First-principles data

| formula | space group | theory | theoretical DD-RSH-CAM minimum direct gap minus fundamental gap [eV] |
|---|---|---|---|
| cubic K3AsS4 | #217 | DD-RSH-CAM with spin-orbit coupling | 0.00 |
| Sr2BN2(N3) | P2/m | DD-RSH-CAM with spin-orbit coupling | 0.00 |
| Na2LiGaP2 | P-4m2 | DD-RSH-CAM with spin-orbit coupling | 0.00 |
| monoclinic Na6(C2)(CN2)2 | #12 | DD-RSH-CAM | 0.16 |
| Pb2Mg5Se7 | R-3m | DD-RSH-CAM with spin-orbit coupling | 0.44 |
| trigonal Na2BaSe2 | #164 | DD-RSH-CAM with spin-orbit coupling | 0.00 |
| cubic Tl3InCl6 | #225 | DD-RSH-CAM with spin-orbit coupling | 0.00 |
| Tl2SCl6 | Fm-3m | DD-RSH-CAM with spin-orbit coupling | 0.29 |
| hexagonal KBaAs | #194 | DD-RSH-CAM with spin-orbit coupling | 0.13 |
| CHA-type SiO2 | - | DD-RSH-CAM | 0.01 |
| rhombohedral LiBaCl3 | #167 | DD-RSH-CAM with spin-orbit coupling | 0.00 |
| trigonal BiMg2GaS5 | #156 | DD-RSH-CAM with spin-orbit coupling | 0.15 |
| orthorhombic PbSbO2I | #63 | DD-RSH-CAM with spin-orbit coupling | 0.31 |
| Zn2P2Se6 | R-3 | DD-RSH-CAM with spin-orbit coupling | 0.20 |
| orthorhombic Ba2HgP2 | #36 | DD-RSH-CAM with spin-orbit coupling | 0.00 |
| elpasolite Cs2AgBiBr6 | - | DD-RSH-CAM with spin-orbit coupling | 0.64 |
| rhombohedral LiLuS2 | #166 | DD-RSH-CAM with spin-orbit coupling | 1.24 |
| rhombohedral Rb3LaI6 | #146 | DD-RSH-CAM with spin-orbit coupling | 0.00 |
| tetragonal AgGaSiS4 | #82 | DD-RSH-CAM with spin-orbit coupling | 0.30 |
| orthorhombic BaZn2As2 | - | DD-RSH-CAM with spin-orbit coupling | 0.00 |
| hexagonal Ba2PBr | #194 | DD-RSH-CAM with spin-orbit coupling | 0.00 |
| orthorhombic ordered PbBr0.5Cl1.5 | #26 | DD-RSH-CAM with spin-orbit coupling | 0.12 |
| NaCl-type AgI | - | DD-RSH-CAM with spin-orbit coupling | 1.31 |
| triclinic TlInCl2 | #2 | DD-RSH-CAM with spin-orbit coupling | 0.30 |
| rock-salt KCl | - | DD-RSH-CAM | 0.00 |
| tetragonal Be4In3Al5S16 | #81 | DD-RSH-CAM with spin-orbit coupling | 0.00 |
| cubic CsTlCl3 | #225 | DD-RSH-CAM with spin-orbit coupling | 0.70 |
| orthorhombic Si3O5F2 | #40 | DD-RSH-CAM | 0.20 |
| tetragonal CaBe2N2 | #140 | DD-RSH-CAM | 0.22 |
| hexagonal Li3P | P63/mmc | DD-RSH-CAM | 1.54 |